| Formula | Space group | System | Functional | Remark | Result |
|---|---|---|---|---|---|
| platinum (Pt) | Fm-3m | interstitial chlorine atom (Cl_i), in equilibrium with Cl2 at 1 bar, compound phases excluded | DFT (r2SCAN) | not checked against measurements; run without spin, though r2SCAN would give the crystal moments; the small cell strains the interstitial, raising its energy | common logarithm of the equilibrium Cl-to-host atom ratio in solid solution at 100 °C -76.4; common logarithm of the equilibrium Cl-to-host atom ratio in solid solution at 400 °C -44.5; common logarithm of the equilibrium Cl-to-host atom ratio in solid solution at 800 °C -29.6 |
| the gas-phase dissociative ionization e⁻ + GaCl2(AsH3) → GaCl2⁺ + AsH3 + 2 e⁻ | - | - | B2GP-PLYP-D3(BJ)//ωB97X-D3(BJ) | not checked against measurements | thermochemical threshold E_th(0 K) 8.52 eV |
| W (110), bare | - | reaction [C7H7N]H* + Hf(NMe2)4 → [C7H7N]Hf(NMe2)3* + HNMe2 (Hf(NMe2)4 = tetrakis(dimethylamido)hafnium) at a full inhibitor layer of p-toluidine (bound by toluidine → C7H8N* + ½ H2; 2.0 per nm²), 1.48 nm² surface unit cell | r2SCAN+rVV10 | - | TS H···N distance, shorter reacting contact 1.18 Å; d_long(H-N) of the reacting pairs at the TS 1.48 Å; TS Hf···N distance, shorter reacting contact 2.19 Å; d_long(Hf-N) of the reacting pairs at the TS 3.51 Å |
| hydroxylated alpha-Al2O3 (0001) surface with 15.3 bridging OH groups per square nanometre | - | reaction O-H* + O-Zr(C5H5)(NMe2)2* → (O)2Zr(C5H5)(NMe2)* + HNMe2 (later ligand exchange; following O-H* + ZrCp(NMe2)3 → O-Zr(C5H5)(NMe2)2* + HNMe2; the grafted Zr is bonded to one O and two OH of the surface), surface cell area 1.37 nm² | r2SCAN+rVV10 | - | ZPE(separated products) − ZPE(initial state) -0.02 eV |
| shorted metal-ferroelectric-metal structure of Pca2_1 Hf0.5Zr0.5O2(001) with Mo(110) as top and bottom electrodes | - | 8 cation planes thick, ordered alloy, bcc Mo strained to fit the film, abrupt single-domain model, polarization counted from cubic fluorite, with 1/6 O removed for each outermost cation at its top interface, polarized toward the top interface | PBEsol on r2SCAN+rVV10 geometries | the same calculation in HSE06 missed its lab check | electron Schottky barrier height with polarization pointing away from the interface 1.40 eV; φ_Bn at the interface where P points from the film into the electrode 1.27 eV; hole barrier height for polarization directed away from the interface 2.65 eV; hole barrier height for polarization directed toward the interface 2.78 eV |
| epitaxial Zn strained to the in-plane lattice of Cu(111) | - | 2 ML | r2SCAN+rVV10 | - | electron work function 4.30 eV; shortest interfacial bond length to substrate Cu 2.60 Å; average Bader charge of the first-layer atoms 0.03 e; magnitude of the Hirshfeld spin moment per top-layer atom 0.00 μB |
| beta-Ga2O3 | C2/m | F on O's site next to N on O's site, in its lowest form at each charge | hybrid DFT (HSE06) | not checked against measurements | hydrostatic strain-induced shift in formation energy for charge state q = 0 at ΔV/V = -1.5% 75 meV; hydrostatic strain-induced shift in formation energy for charge state q = 0 at ΔV/V = +1.5% -75 meV; strain-induced shift in formation energy under -2% in-plane biaxial strain on (001), charge state q = 0 159 meV; strain-induced shift in formation energy under +2% in-plane biaxial strain on (001), charge state q = 0 -152 meV; formation energy change ΔE_form of the defect in charge state 0 (uniaxial stress ∥ [100], -1% strain) 22 meV; formation energy change ΔE_form of the defect in charge state 0 (uniaxial stress ∥ [100], +1% strain) -22 meV |
| Mn at the fcc Rh Σ5 (210)[001] symmetric tilt GB | - | solute coverage of one atom per 0.81 nm² | DFT (r2SCAN) | this method missed its lab check | segregation energy at the preferred site with respect to the substitutional position in bulk Rh (negative = exothermic) -0.10 eV |
| gas-phase reaction Ti(NMe2)3(NEt2) → TiH(NMe2)3 + EtN=CHMe | - | - | r2SCAN-D4//PBE0-D3(BJ) | not checked against measurements | ΔH_298K for the reaction 171.2 kJ/mol |
| 3C-SiC (space group F-43m) doped with 3.0×10²¹ cm⁻³ Bi occupying 6.25% of the C sites | - | periodically repeated neutral dopants, lattice constants fixed at the undoped r2SCAN values | DFT (r2SCAN) | the same calculation in HSE06 missed its lab check | Δm*_opt/m*_opt due to SOC (rigid-band undoped host, same electron count) 0.0 % |
| coincidence interface of Ir(111) with two sheets of graphene | - | supercell with 13:16 surface unit cells, rotation angle 13.9°, in-plane strains in graphene of -0.5% and -0.5% | RPBE+D4 | not checked against measurements; an idealized interface; its dispersion energy is unsure; its electronic or magnetic state is unsure | work of separation on the Ir side of the interface, with the Ir interfacial layer left behind 7.27 J/m² |
| c-silicon | - | oxygen–oxygen defect pair (O_i–O_i), most stable geometry for each charge state | hybrid DFT (HSE06) | - | lowest eigenvalue of the elastic dipole tensor in charge state 0 (positive for lattice expansion) 4.8 eV; median of the three elastic dipole tensor eigenvalues for the defect with charge 0 (positive when the crystal tends to expand) 12.1 eV; P_1 in the 0 charge state (elastic dipole principal values ordered P_1 ≥ P_2 ≥ P_3, positive for dilatation of the crystal) 19.7 eV |
| Al single atom on free-standing 1L 1T-PtSe2 with one V_Pt | - | - | HSE06+rVV10 on r2SCAN+rVV10 geometries | the same calculation in r2SCAN+rVV10 missed its lab check | saddle-point energy for permeation relative to the free atom -2.47 eV; saddle-point energy for permeation through the sheet, relative to an adatom on the pristine sheet -0.65 eV |
| oxygen vacancy in amorphous indium–zinc oxide (In:Zn atomic ratio 2:1) | - | sample-averaged value | HSE06 (relaxed in HSE06) | a learned potential made the glass; not checked against measurements; the RPA puts such levels lower in energy; some of its traps are shallow in r2SCAN, and may ionise in a larger cell | E_CBM − ε(+2/0), each charge state in its own ground-state site -0.50 eV |
| gas-phase ion-pair formation e⁻ + SiMe2(NCO) → SiMe2⁺ + NCO⁻ + e⁻ | - | - | PBE0-D3(BJ)//ωB97X-D3(BJ) | not checked against measurements | thermochemical threshold E_th(0 K) 8.40 eV |
| w-aluminum nitride | - | aluminum-on-nitrogen antisite (AlN), charge +1, spin 3/2, about C3v symmetry, nucleus: Al with 4 N at 1.85 to 1.95 Å and 1 Al at 2.61 Å, 4.58 Å from the atom with the most spin, mean of 3 alike | DD-PBE0 on HSE06 geometries | - | local spin population from Voronoi analysis 0.011 electrons |
| ilmenite-type SrCeO3 | - | stress-free | DFT-PBEsol | not checked against measurements; the ilmenite-type cell's phonons weren't tested | E − E_perovskite 128.4 meV per formula unit |
| freestanding ZnO thin film with (10-10) orientation and 6 cation layers derived from the wurtzite structure (P63mc) | - | (2×1) cell, 1 H2O(ads)/34 Å² on each side | r2SCAN+rVV10 | not checked against measurements | average metal–OH bond length of surface μ_3-OH 2.00 Å; ⟨q_Bader⟩ of μ_3-OH at the surface -0.63 e |
| calcium fluoride (CaF2) | Fm-3m | CaF2-type, under uniaxial tensile stress along [100] | DFT (r2SCAN) | past the first instability in r2SCAN | volumetric strain at a tensile strain of 57.5% 64.5 %; volumetric strain at a tensile strain of 60% 69.4 % |
| lone Mo adatom on the Mn-alloyed Ru(0001) surface, with Mn in 25% of top-layer sites | - | - | r2SCAN+rVV10 | not checked against measurements; the program warned about an electronic state; the added element's arrangement is assumed | hopping barrier along the easiest diffusion direction 1.257 eV |
| CaMgSi2O6 glass | - | reaction Ca-O + H2O → Ca-OH + H-O of one molecule with one Ca-O bond, at one 2.45 Å bond picked for a low transition state and for a low product, with the attacked Ca bonded to 5 O, and the leaving O to 1 Si, 1 Mg and 1 Ca at angles of 98° and 137° to the bond | rev-vdW-DF2 on r2SCAN+rVV10 geometries | not checked against measurements; a learned potential made the glass; other bonds change too; the search is unsure in glasses with a metal | insertion energy of the intact molecule from the gas phase to a site beside the bond in the empty glass -0.48 eV |
| Si0.5Ge0.5(100)-(2×1) with the dangling bond of every dimer atom saturated by one H | - | C atom (in CH3In; bonded to 3 H and In) of reacted InMe3 (split into CH3In (on Ge) and 2 × CH3 (on Si)), surface concentration Γ = 0.82 nm⁻² | HSE06 ΔSCF on r2SCAN+rVV10 geometries | not checked against measurements; one random arrangement of the alloy; other products may be lower | C 1s CLS (ref.: C bonded to 3 H and In in InMe3 gas) -1.07 eV |
| amorphous multicomponent oxide with In, Ga and Zn cations in a mole ratio of 5:1:3 | - | Zn atom (bonded to 4 O; to 5 O without the defect; 3.17 Å from the defect) at an O vacancy holding two H (charge 0; as two H on metals; the missing O was bonded to 3 In and 1 Zn; nearest metals In at 2.0 Å, In at 2.5 Å, Zn at 2.5 Å, In at 2.7 Å and In at 2.8 Å) | DFT (r2SCAN) | not checked against measurements; a learned potential made the glass; includes a lasting rearrangement of the glass; with the core hole its sign may differ | initial-state Zn 1s core-level shift (CLS) from the mean Zn binding energy in the defect-free film -0.12 eV; initial-state chemical shift of the Zn 1s XPS binding energy from the same atom's defect-free value 0.44 eV |
| Cu (111), bare | - | reaction HfCp(NMe2)3 → C11H22HfN3* + H* (by C-H scission; HfCp(NMe2)3 = (cyclopentadienyl)tris(dimethylamido)hafnium) at a full inhibitor layer of 1-octanethiol (bound by OctSH → C8H17S* + ½ H2; 6.1 per nm²), less one molecule per cell,, 1.48 nm² surface unit cell | optB88-vdW//r2SCAN+rVV10 | not checked against measurements; a lower path may exist; a surface atom is drawn up, over an unknown barrier; from a constrained structure, not a true saddle | apparent activation energy relative to the separated reactants 4.71 eV; activation energy E_a referenced to the adsorbed state 5.52 eV; increase in TS energy caused by the inhibitor, relative to the uninhibited surface, each at its best site 5.24 eV |